- CdSiAs$_{2}$ (cadmium silicon diarsenide), (11$\bar{2}$0)-oriented film, slab thickness of about 8 Å, indexed in the ordered cell, As atoms nearest the surface replaced with Sb: PBE+D3(BJ) E$_{vac}$ − E$_{VBM}$ 4.7 eV
- NaCuO$_{2}$ (sodium cuprate(III)) [C2/m], (010) surface plane, slab thickness = 6.9 Å: PBE mean distance to the closest neighbouring atom 1.863 angstrom, z$_{max}$ − z$_{min}$ of the slab's atomic positions 6.106 angstrom, minimum nearest-neighbour distance 1.427 angstrom
- Au$_{3}$AgIn [P3m1], neutral Au vacancy (VAu) (next to 2 Ag, 6 Au and 3 In), cell size N$_{atoms}$ = 30: r2SCAN+rVV10 (remark: doubtful) density of states within about 0.4 eV of the Fermi energy 0.364 states/eV per atom
- Li$_{4}$Rh$_{2}$HgSi [R3m]: LDA unit-cell parameter a 4.163 angstrom, unit cell dimension c 20.84 angstrom